Calculated properties

Calculations on tetragonal Pb<sub>2</sub>SSe (space group P4/mmm, No. 123) with GGA-PBE yield an E<sub>form</sub> of -0.55 eV/atom.
With PET-OMat-S (machine-learned potential), we obtain for SnSi4Ge5 (space group I-4) an E<sub>form</sub> of 0.04 eV/atom.
With PBE+D3(BJ), we obtain for hexagonal ZrSe<sub>2</sub> (space group P6<sub>3</sub>/mmc, No. 194) an E<sub>form</sub> of -1.19 eV/atom.
With GGA-PBE, we obtain for rhombohedral CuCo<sub>2</sub>Cr (space group R-3m, No. 166) an E<sub>form</sub> of 0.15 eV/atom.
With SevenNet-l3i5 (machine-learned potential), we obtain for rhombohedral LuLiCs<sub>2</sub>Cl<sub>6</sub> (space group R-3m, No. 166) an E<sub>form</sub> of -2.18 eV/atom.
Calculations on trigonal SnGe<sub>7</sub> (space group P3m1, No. 156) with GGA-PBEsol yield an E<sub>form</sub> of 0.04 eV/atom.
Calculations on tetragonal Pt<sub>7</sub>Gd<sub>2</sub>SiP<sub>3</sub> (space group I-4m2, No. 119) with PBE+U yield an E<sub>form</sub> of -0.84 eV/atom.
Calculations on rhombohedral CoMoSi<sub>4</sub> (space group R-3m, No. 166) with GGA-PBE yield an E<sub>form</sub> of -0.18 eV/atom.
Calculations on rhombohedral Pb<sub>2</sub>ZnPdO<sub>6</sub> (space group R3, No. 146) with PW91 (remark: doubtful: it includes the strain energy of another functional's geometry) yield an E<sub>form</sub> of -0.85 eV/atom.
Calculations on trigonal TiHf<sub>2</sub>O<sub>6</sub> (space group P-3m1, No. 164) with TPSS (remark: doubtful: it includes the strain energy of another functional's geometry) yield an E<sub>form</sub> of -3.29 eV/atom.
With PET-OMat-S (machine-learned potential), we obtain for monoclinic Ni<sub>3</sub>CoGe<sub>2</sub>Si<sub>2</sub> (space group Pm, No. 6) an E<sub>form</sub> of -0.36 eV/atom.
When TiPbO3 (tetragonal, P4mm) is measured, the formation enthalpy is -1145.2 kJ/mol (298 K). With GGA-PBEsol, we obtain for cubic perovskite TiPbO<sub>3</sub> (input space group Pmmm, No. 47) an E<sub>form</sub> of -2.39 eV/atom.
With WC, we obtain for rhombohedral Ru<sub>4</sub>Ge<sub>3</sub>Si (space group R3, No. 146) (remark: doubtful: it includes the strain energy of another functional's geometry) an E<sub>form</sub> of -0.39 eV/atom.
As measured, PbF2 (Pnma) has a formation enthalpy of -677 kJ/mol (orthorhombic). Calculations on alpha-PbF2 (space group Pnma) with SevenNet-0 (machine-learned potential) yield an E<sub>form</sub> of -2.35 eV/atom.
Calculations on trigonal Cd<sub>3</sub>SnO<sub>4</sub> (space group P3m1, No. 156) with GGA-PBEsol yield an E<sub>form</sub> of -1.03 eV/atom.
Calculations on orthorhombic AgLiH<sub>2</sub>O<sub>2</sub> (space group Pma2, No. 28) with SevenNet-0 (machine-learned potential) (remark: doubtful: it relaxed to a cell whose proportions differ from the given one's by over 8%) yield an E<sub>form</sub> of -1.02 eV/atom.